Calculated properties

PBEsol run on tetragonal La2Rh2Cd (No. 127) finished: formation energy = -0.58 eV per atom
LDA run on Sc2O3 (R-3) finished: calculated band gap = 4.04 eV; vs experiment: Sc2O3 (cubic, Ia-3): band gap 6.0 eV
PBEsol run on AlCu (P4/mmm) finished: density of states within about 0.2 eV of the Fermi level = 0.329 states/eV per atom, mean Fermi velocity = 9.475 10⁵ m/s
PBEsol run on triclinic MnBi2Se4 (No. 2), point defect Sb(Bi) (7-fold site), 1 of 8 replaced (remark: not the ground state) finished: net spin moment of the cell = 20 μB, largest spin moment on one atom = 4.136 μB
PBEsol run on rhombohedral Bi2AlFeO6 (No. 146), point defect Cd(Fe), 1 of 4 replaced (remark: not the ground state) finished: calculated widest gap near the Fermi level = 0.507 eV, calculated gap between filled and empty levels = 0.000 eV
LDA run on hcp Cu, (10-11) surface, t_film = 3.9 Å (remark: doubtful: it includes the strain energy of another functional's geometry) finished: surface energy = 1.89 J/m²; vs experiment: Cu (Fm-3m): mean surface energy 1.67 J/m²
SevenNet-l3i5 (machine-learned potential) run on rhombohedral Cd5S2SeTe2 (No. 160) finished: bulk modulus = 41 GPa
LDA run on monoclinic Sn4Si4C5Ge3 (No. 6) finished: density of states within about 0.4 eV of the Fermi level = 0.135 states/eV per atom
PBEsol run on rhombohedral Cd2NF (No. 166), (11-20) surface, t_film = 3.5 Å finished: surface energy = 0.89 J/m²
PBE run on ZrTi2N3 (I4/mmm), Nb substituting for Ti, 1 in 10 finished: density of states within about 0.4 eV of the Fermi level = 0.415 states/eV per atom
PBEsol run on rhombohedral Tl2ClBr (No. 166) (remark: doubtful) finished: hole mass (harmonic mean over directions) = 0.362 m_e
PBE run on VOTe (Cmmm), (100) surface, 9.6 Å film finished: magnetic moment = 0.35 μB per atom
optB88-vdW run on monoclinic Ni8Al4Bi3Sb (No. 8) finished: density of states within about 0.4 eV of the Fermi level = 0.558 states/eV per atom, energy of mixing from Ni2AlBi and Ni2AlSb in the Pmn21 structure = 11.62 meV/atom
PET-OMat-S (machine-learned potential) run on MgCu2-type SrAl2 (Fd-3m), neutral Sr vacancy, 24-atom cell, Al-rich finished: formation energy = 1.30 eV
PBE run on MnB2 (P6/mmm), neutral O interstitial, 24-atom cell, Mn-rich (remark: doubtful: it includes the strain energy of another functional's geometry) finished: formation energy = 4.41 eV
MACE-MPA-0 (machine-learned potential) run on orthorhombic Zn2SnGeO6 (No. 46) finished: highest zone-centre vibration of the computed cell = 845.4 cm⁻¹